Calculated properties

HSE06 + transition-state theory with a kT/h prefactor run on regular Si-O bond near the interface of amorphous SiO2 on β-Ga2O3(-201), 1.7 Å into the amorphous SiO2 from interface 1, total charge 0, reaction: Si-O + H2 → Si-H + H-O (remark: one path at one site in one model; the bonds that change differ from those named; an end point may not be fully relaxed; more than one step, with one saddle converged; the reactants have a lower arrangement; not checked against measurements) finished: log10 of the forward rate constant (s⁻¹) from the ZPE-corrected barrier at 125 °C = -0.9, log10 of the forward rate constant (s⁻¹) from the ZPE-corrected barrier at 400 °C = 5.0
TASK on r2SCAN+rVV10 geometries run on Ge-doped 2H-WSe2 (P63/mmc) with 2.08% of Se sites substituted (6.7×10²⁰ cm⁻³), bulk layered crystal, periodic array of neutral dopants, at the undoped r2SCAN+rVV10 lattice, no spin-orbit coupling (remark: not checked against measurements; the valence band edge is ill-defined) finished: calculated mean position of the Ge p gap level above E_VBM = 0.52 eV, calculated Ge-p impurity band bottom relative to E_V = 0.46 eV, calculated top of the in-gap Ge p band, measured from the valence band maximum = 0.64 eV, occupation of the in-gap Ge p state = 0.0 %, projected weight on Ge of the Ge p-orbital gap state = 32 %
binary-encounter-Bethe (BEB) theory on G0W0 levels//ωB97X-D3(BJ) run on gaseous N2F2, name: difluorodiazene (remark: not checked against measurements) finished: total electron ionization cross section at 15 eV = 0.0701 Å², total electron ionization cross section at 20 eV = 0.711 Å², total electron ionization cross section at 30 eV = 2.33 Å², total electron ionization cross section at 50 eV = 4.20 Å², total electron ionization cross section at 70 eV = 5.01 Å², total electron ionization cross section at 100 eV = 5.38 Å²
HSE06-D3(BJ)//r2SCAN+rVV10 run on Ge(111), with one H on each top Ge atom, etch step (*Ge)2GeF2 + HF(g) + HF(g) → (*Ge)GeF3 + *GeH + HF(g) (HF breaking the Ge-Ge back bond, with a second HF as the proton's relay; once the site has reacted with 1 HF), 1.25 nm² cell (remark: r2SCAN+rVV10 missed its lab check on barriers; a lower path may exist) finished: forward barrier from the adsorbed state = 2.67 eV, ΔE‡ measured from the separated reactants = 1.81 eV, reverse barrier height measured from the adsorbed product state = 2.05 eV
LAK on r2SCAN+rVV10 geometries run on 2H-MoS2 (P63/mmc) with Cl on 1.56% of the S sites (5.8×10²⁰ cm⁻³), bulk layered crystal, periodic array of neutral dopants, at the undoped r2SCAN+rVV10 lattice, site symmetry m, no spin-orbit coupling (remark: not checked against measurements; another form is close in energy, and other methods may prefer it) finished: shift ΔE of the lowest CBM-derived majority-spin level upon doping = -0.051 eV, spectral weight of the lowest CBM-derived majority-spin level = 55 %, shift of the second-lowest majority-spin component of the split CBM relative to the undoped CBM = 0.062 eV, percentage spectral weight of the second-lowest split CBM level, majority-spin channel = 34 %
r2SCAN + one-dimensional multiphonon theory with HSE06 coupling run on w-AlN, Sc(Al)-H(i) pair, net spin 1 μB at charge 0 and 0 μB at charge -1 (remark: one charge is never the lowest (negative U); such values missed their lab check badly, and real capture can be far faster) finished: direct multiphonon-emission cross section for conduction-band electron capture at 300 K, q = 0 = 1.3e-21 cm²
harmonic transition-state theory on r2SCAN+rVV10//rev-vdW-DF2 run on reaction Ti(N(CH3)2)2Cl2* → Ti(CH3NCH2)(N(CH3)2)Cl2* + H* on Si-terminated C54-TiSi2(111) precovered with 17.6 Ti per nm², 1.36 nm² cell (remark: the same calculation in rev-vdW-DF2 missed its lab check on clean surfaces' barriers; may be too fast, as any rise to the separated fragments isn't counted) finished: log₁₀ of the surface reaction probability per collision from the gas phase at 300 °C = 0.0
HSE06 on r2SCAN+rVV10 geometries run on polar orthorhombic (Pca21) HfO2 with Y on 6.25% of the cation sites and compensating vacancies on 1.56% of the O sites, with the dopants filling adjacent cation planes in turn, normal to the polar phase's c axis, stress-free, Hf30Y2O63 cell (remark: not checked against measurements) finished: calculated energy band gap (counting any defect levels) = 4.82 eV
r2SCAN meta-GGA run on Au at the Σ7 (321)[-111] symmetric tilt grain boundary in bcc Mo, most stable site, one solute atom per 0.93 nm² finished: closest Au-Mo separation at the solute atom = 2.60 Å, Bader charge of the Au solute = -1.26 e, atomic volume of the Au solute (Voronoi) = 16.1 Å³
PBEsol (partly with r2SCAN force constants) + T-matrix and Boltzmann transport run on Te1 Zn1 (space group #216), In(Zn), charge +1, no free-carrier scattering, 1e20 defects/cm³ (remark: the same calculation in r2SCAN missed its lab check on dopants that give free carriers; the defect's scattering is probably a little low; the change in the bonds probably reaches beyond the atoms calculated) finished: κ_L at 200 K = 27.5 W m-1 K-1, κ_L at 400 K = 13.0 W m-1 K-1, κ_L at 600 K = 7.87 W m-1 K-1
r2SCAN+rVV10 run on pristine Al(111), surface Al atom (bonded to H and 6 Al; 0.3 Å above the adsorbate-free surface's top heavy atom) beside the adsorbed product of the step H2 → H* + H* (H2 dissociates at a bond to H), coverage 0.91 per nm² (remark: the product may have lower forms) finished: aluminum–hydrogen bond length = 1.61 Å, minimum Al–Al bond length = 2.81 Å, longest Al–Al bond length = 2.99 Å
HSE06 on r2SCAN geometries run on GaN (space group P63mc), recoiling Ga atom, wurtzite structure, bonded to 4 N, 192-atom cell at 0 K, kicked about 3° off the line of one of its bonds, towards that neighbour, 3° from pointing at a bonded neighbour, 108° from the c axis, on a line that passes 0.1 Å from the N atom 1.9 Å ahead, one trajectory after a recoil of 27.1 eV (remark: not checked against measurements) finished: total formation energy of the relaxed residual defects = 14.13 eV
PBEsol ΔSCF on r2SCAN geometries run on monoclinic HfO2, Sc(Hf)-Si(Hf) pair, charge -1, atom: Si with 4 O at 1.63 to 1.72 Å, part of the defect (remark: such values missed their lab check; the frozen core may make Si's shifts 10 to 20% too large) finished: ΔE_B(Si 2p) relative to Si_Hf (q = 0) = -0.35 eV
RPBE run on grain-boundary Zr in fcc Cu (Σ9 asymmetric tilt, planes (111)/(-1-15), axis [1-10]), one solute atom per 1.00 nm² (remark: only its sign in r2SCAN was checked against measurements) finished: solute-induced change in the work of separation per solute atom in the Rice-Wang model, lowest-energy site on either fracture surface (negative = embrittling) = 0.38 eV
HISS run on C (space group Fd-3m), S on C's site next to a vacancy of C, net spin 0 μB at charge 0 and 1 μB at charge -1 (remark: such values missed their lab check) finished: relaxation energy in charge state 0, from the equilibrium geometry of charge state -1 = 0.23 eV, dimensionless Huang–Rhys coupling constant S for the defect relaxing in charge state 0 from its charge -1 geometry = 2.5, effective harmonic phonon energy of the q = 0 potential energy curve in the 0/-1 configuration coordinate diagram = 93 meV, relaxation energy in charge state -1, from the equilibrium geometry of charge state 0 = 0.23 eV, dimensionless Huang–Rhys coupling constant S for the defect relaxing in charge state -1 from its charge 0 geometry = 2.5, effective harmonic phonon energy of the q = -1 potential energy curve in the 0/-1 configuration coordinate diagram = 93 meV
HSE06 hybrid DFT run on cassiterite (SnO2), Au(Sn), charge 0, spin 1/2, about C2h symmetry, nucleus: Sn with 6 O at 2.01 to 2.07 Å, 3.22 Å from the atom with the most spin, mean of 2 alike (remark: the isotropic part lacks core polarization) finished: a_iso(¹¹⁹Sn) = 143 MHz, ¹¹⁹Sn dipolar hyperfine coupling T (A∥ = a_iso + 2T) = -6.20 MHz